DFT results

Q: What does WC give for Fe5Ir in Cmmm?
A: The calculated Eg is 0.00 eV.

Q: What does PBEsol+DMFT give for Ag_Rh in ScRh₂Pt in P4/mmm, No. 123 (12.5% Ag doping)?
A: The largest screened d-shell local moment in the paramagnetic phase is 0.148 μB and the largest instantaneous d-electron local moment is 1.241 μB.